PBEsol on rescaled r2SCAN geometries run on Ag (Fm-3m, no. 225), free-standing (110) slab, 3.05 nm thick,, at 300 K, for charge transport in the [001] direction in a slab of 21 atomic planes (remark: not checked against measurements) finished: ballistic conductance per width G/W at -0.2 eV relative to the Fermi level = 29.1 G₀/nm, ballistic conductance per width G/W at -0.1 eV relative to the Fermi level = 29.5 G₀/nm, ballistic conductance per width G/W at +0.1 eV relative to the Fermi level = 30.3 G₀/nm, ballistic conductance per width G/W at +0.2 eV relative to the Fermi level = 30.2 G₀/nm
RPBE on rescaled r2SCAN geometries run on Al3Sc intermetallic (Pm-3m, no. 221), free-standing (100) slab, 1.02 nm thick,, 5 atomic layers, Al-terminated on both sides, ordered N adlayer of 6 atoms/nm² on the top surface, T = 300 K, transport along [011] (remark: not checked against measurements) finished: ballistic-limit G/W = 5.40 G₀/nm, ballistic conductance per unit cross-sectional area = 0.405 ×10¹⁵ S/m², ratio of ballistic conductance per cross-sectional area to that of the bulk = 0.721, (σ/τ)/(σ/τ)_bulk at equal constant τ = 0.532, G_bal/G_bal,clean along the same crystal direction = 0.750